With PBEsol, we obtain for Zr2Nb3C2N3 [Cm] (+3% [100] uniaxial strain) an atomic volume of 11.5 Å^3/atom. With CHGNet 0.3.0 (machine-learned potential), we obtain for Ba2TaIrO6 [P4/mmm] (+3% biaxial strain in the (001) plane) an atomic volume of 14.6 Å^3/atom.